2H-tungsten(IV) sulfide, V_S–Mo_W, 2H polytype, at the measured lattice, charge 0, atom: S with 2 W at 2.36 Å and 1 Mo at 2.37 Å, 2.4 Å from the defect by r²SCAN ΔSCF (remark: such values missed their lab check, which had only other elements) => ΔBE(S 2p) vs. defect-free bulk -0.13 eV, initial-state term of ΔE_B(S 2p) (defective minus perfect crystal) -0.12 eV, screening contribution to the S 2p binding-energy shift with respect to the pristine crystal -0.01 eV